wurtzite Al0.83Sc0.17N with Y on 2.08% of the cation sites (stress-free, one quasi-random Al39Sc8YN48 cell) was studied in PBEsol, where its ε11^S (static, ⊥ c) equals 9.33 and its εzz (static, z ∥ c) at constant strain equals 11.77. The reaction GaCl2* → GaCl* + Cl* (decomposition of an adsorbed fragment; the group's Cl moves to a surface Si atom that is three or more bonds from its site, and its Ga atom bonds to a surface Si atom that is two bonds from its site) at the two atoms of one dimer (Si-GaCl2 and Si-Cl) on Si(001)-(2×1), bare except at the reaction site (2.36 nm² cell) was studied in rev-vdW-DF2//r2SCAN+rVV10 (remark: r2SCAN+rVV10 missed its lab check on barriers; a lower path may exist; a state with two lone dangling bonds may have a lower, spin-polarized form; the reference surface isn't in its lowest form), where its activation barrier relative to an intermediate equals 0.02 eV and its reverse reaction barrier equals 0.52 eV. Within optB88-vdW//rev-vdW-DF2, the reaction Sc(N(CH3)2)3* → Sc(CH3NCH2)(N(CH3)2)2* + H* on Al/Sc-terminated Al3Sc(111) (remark: this method puts whole depositions too far uphill) is found to have a reaction energy E_rxn, non-interacting separate adsorbates of 0.06 eV. A Zn atom (bonded to 4 O; 3.96 Å from the defect) at an O vacancy holding two H (charge 0; as two H on metals; the missing O was bonded to 2 In and 1 Ga; nearest metals Ga at 1.7 Å, In at 2.0 Å, In at 2.4 Å, Ga at 3.3 Å and Zn at 3.8 Å) in amorphous InGaZnO4 with a low mass density of 4.75 g cm⁻³ was studied in r2SCAN (remark: not checked against measurements; a learned potential made the glass; with the core hole its sign may differ), where its Zn 1s binding energy shift in the initial-state approximation, relative to the Zn mean in the pristine film equals 0.00 eV and its defect-induced initial-state shift in the Zn 1s binding energy of the same atom equals -0.04 eV.